Simulation summary

r²SCAN+rVV10 gives Rb2LiRhBr6 (space group P-3m1) a frequency of the lowest Γ-point optical mode of 32 cm-1 and a highest Γ-point phonon frequency including LO–TO splitting of 339 cm-1.
r²SCAN+rVV10 gives KSbP2S6 (space group P21) a frequency of the lowest Γ-point optical mode of 49 cm-1, a highest Γ-point phonon frequency including LO–TO splitting of 679 cm-1 and an average frequency ω_avg of the polar lattice vibrations of 72 cm-1.
r²SCAN+rVV10 gives RbB2F7 (space group P-421m) a frequency of the lowest Γ-point optical mode of 56 cm-1 and a highest Γ-point phonon frequency including LO–TO splitting of 1297 cm-1.
r²SCAN+rVV10 predicts that Hg2As3F (space group C2/c) has a frequency of the lowest Γ-point optical mode of -14 cm-1 and a highest Γ-point phonon frequency including LO–TO splitting of 263 cm-1.
r²SCAN+rVV10 predicts that CuGaI4 (space group I-4) has a frequency of the lowest Γ-point optical mode of 45 cm-1 and a highest Γ-point phonon frequency including LO–TO splitting of 226 cm-1.
r²SCAN+rVV10 predicts that NaNbI2Cl6 (space group P-1) has a frequency of the lowest Γ-point optical mode of 25 cm-1 and a highest Γ-point phonon frequency including LO–TO splitting of 378 cm-1.
r²SCAN+rVV10 predicts that LiAsTe2 (space group R-3m) has a frequency of the lowest Γ-point optical mode of -22 cm-1 and a highest Γ-point phonon frequency including LO–TO splitting of 298 cm-1.
r²SCAN+D4 predicts that tantalum dioxide bromide (space group Cmcm) has a frequency of the lowest Γ-point optical mode of 49 cm-1, a highest Γ-point phonon frequency including LO–TO splitting of 876 cm-1 and a smallest principal static dielectric constant of 6.23.